Task: estimate the r2SCAN+rVV10 result for CsSrBi (P4/nmm).
Answer: mass per unit volume 4.84 g/cm³, decomposition energy ΔE<sub>d</sub> (compound minus competing phases) -49 meV/atom and E<sub>coh</sub> per atom 2.66 eV per atom

Q: What does DFT (r2SCAN) give for Zn<sub>2</sub>Cu<sub>4</sub>Pt (#71)?
A: The mass per unit volume is 10.92 g/cm³, the decomposition energy ΔE<sub>d</sub> (compound minus competing phases) is 28 meV/atom, the E<sub>coh</sub> per atom is 3.66 eV per atom and the D(E<sub>F</sub>) is 0.27 per eV per atom.

Q: What does r2SCAN+rVV10 give for InTl<sub>3</sub>Cl<sub>4</sub> (#25)?
A: The mass per unit volume is 6.18 g/cm³, the decomposition energy ΔE<sub>d</sub> (compound minus competing phases) is 25 meV/atom and the E<sub>coh</sub> per atom is 3.02 eV per atom.

Task: estimate the r2SCAN+rVV10 result for WS<sub>4</sub> (#47).
Answer: mass per unit volume 3.40 g/cm³, decomposition energy ΔE<sub>d</sub> (compound minus competing phases) 543 meV/atom and E<sub>coh</sub> per atom 4.15 eV per atom

Q: What does r2SCAN+rVV10 give for ψ-In<sub>2</sub>Au<sub>3</sub>?
A: The mass per unit volume is 13.10 g/cm³, the decomposition energy ΔE<sub>d</sub> (compound minus competing phases) is 17 meV/atom, the E<sub>coh</sub> per atom is 3.55 eV per atom and the D(E<sub>F</sub>) is 0.25 per eV per atom.

Q: What does r2SCAN+rVV10 give for In<sub>2</sub>TeSe<sub>2</sub> (#8)?
A: The mass per unit volume is 5.73 g/cm³, the decomposition energy ΔE<sub>d</sub> (compound minus competing phases) is 10 meV/atom and the E<sub>coh</sub> per atom is 3.22 eV per atom.

Q: What does DFT (r2SCAN) give for Pd<sub>4</sub>Na<sub>7</sub>As (#156)?
A: The mass per unit volume is 3.68 g/cm³, the decomposition energy ΔE<sub>d</sub> (compound minus competing phases) is 75 meV/atom, the E<sub>coh</sub> per atom is 2.43 eV per atom and the D(E<sub>F</sub>) is 0.51 per eV per atom.

Q: What does r2SCAN+rVV10 give for ZnI2 (I-42d)?
A: The mass per unit volume is 4.90 g/cm³, the decomposition energy ΔE<sub>d</sub> (compound minus competing phases) is -167 meV/atom and the E<sub>coh</sub> per atom is 2.20 eV per atom.
In the lab, ZnI2 (I41/acd) shows a cohesive energy of 1.83 eV per atom. In the lab, ZnI2 (phase not stated) shows a density of 4.74 g/cm³ (hexagonal).

Task: estimate the DFT (r2SCAN) result for V2AuC (P63/mmc).
Answer: mass per unit volume 10.44 g/cm³, decomposition energy ΔE<sub>d</sub> (compound minus competing phases) 8 meV/atom, E<sub>coh</sub> per atom 5.54 eV per atom and D(E<sub>F</sub>) 0.51 per eV per atom

Task: estimate the DFT (r2SCAN) result for PtCuBe5 (P-6m2).
Answer: mass per unit volume 7.54 g/cm³, E<sub>coh</sub> per atom 4.32 eV per atom and D(E<sub>F</sub>) 0.11 per eV per atom

Q: What does DFT (r2SCAN) give for BeHCl (#119)?
A: The mass per unit volume is 1.62 g/cm³, the decomposition energy ΔE<sub>d</sub> (compound minus competing phases) is 32 meV/atom and the E<sub>coh</sub> per atom is 3.32 eV per atom.

Q: What does DFT (r2SCAN) give for ReMoBC (#156)?
A: The mass per unit volume is 12.05 g/cm³, the E<sub>coh</sub> per atom is 6.89 eV per atom and the D(E<sub>F</sub>) is 0.234 per eV per atom.

Task: estimate the DFT (r2SCAN) result for Mg<sub>6</sub>V<sub>4</sub>O<sub>21</sub>As<sub>2</sub> (#12).
Answer: mass per unit volume 3.51 g/cm³, decomposition energy ΔE<sub>d</sub> (compound minus competing phases) 5 meV/atom and E<sub>coh</sub> per atom 5.39 eV per atom

Task: estimate the DFT-PBEsol result for Tc<sub>3</sub>NaO<sub>9</sub> (#164).
Answer: mass per unit volume 4.81 g/cm³ and D(E<sub>F</sub>) 0.28 per eV per atom

Q: What does r2SCAN+rVV10 give for LiBiCl4 (I41/a)?
A: The mass per unit volume is 4.25 g/cm³, the decomposition energy ΔE<sub>d</sub> (compound minus competing phases) is 13 meV/atom and the E<sub>coh</sub> per atom is 3.08 eV per atom.

Task: estimate the rev-vdW-DF2 result for demicheleite-(Br) (BiSBr).
Answer: mass per unit volume 6.47 g/cm³ and decomposition energy ΔE<sub>d</sub> (compound minus competing phases) -32 meV/atom
As measured, it has a density of 6.83 g/cm³ (298 K, X-ray).

Q: What does r2SCAN+rVV10 give for ZrYSb (#139)?
A: The mass per unit volume is 6.64 g/cm³, the decomposition energy ΔE<sub>d</sub> (compound minus competing phases) is 13 meV/atom, the E<sub>coh</sub> per atom is 5.31 eV per atom and the D(E<sub>F</sub>) is 0.94 per eV per atom.

Q: What does DFT (r2SCAN) give for cubic perovskite PaKO<sub>3</sub>?
A: The mass per unit volume is 6.39 g/cm³, the decomposition energy ΔE<sub>d</sub> (compound minus competing phases) is -63 meV/atom and the E<sub>coh</sub> per atom is 6.52 eV per atom.

Task: estimate the DFT (r2SCAN) result for ThBi<sub>2</sub>O<sub>4</sub>Te (#123).
Answer: mass per unit volume 9.55 g/cm³, decomposition energy ΔE<sub>d</sub> (compound minus competing phases) 28 meV/atom and E<sub>coh</sub> per atom 5.16 eV per atom

Q: What does DFT (r2SCAN) give for ThZrCN<sub>4</sub> (#160)?
A: The mass per unit volume is 5.85 g/cm³ and the E<sub>coh</sub> per atom is 6.77 eV per atom.

Task: estimate the DFT (r2SCAN) result for Al<sub>2</sub>CaC<sub>2</sub> (#164).
Answer: mass per unit volume 3.02 g/cm³, decomposition energy ΔE<sub>d</sub> (compound minus competing phases) -87 meV/atom and E<sub>coh</sub> per atom 5.26 eV per atom

Task: estimate the r2SCAN+rVV10 result for SiC<sub>2</sub>N<sub>4</sub> (#224).
Answer: mass per unit volume 1.23 g/cm³, decomposition energy ΔE<sub>d</sub> (compound minus competing phases) 259 meV/atom and E<sub>coh</sub> per atom 5.84 eV per atom

Q: What does DFT-PBEsol give for AlZnY (#189)?
A: The mass per unit volume is 5.04 g/cm³ and the D(E<sub>F</sub>) is 0.22 per eV per atom.

Task: estimate the DFT-PBEsol result for Be<sub>2</sub>Ni<sub>3</sub>Si<sub>2</sub> (#166).
Answer: mass per unit volume 5.71 g/cm³ and D(E<sub>F</sub>) 0.29 per eV per atom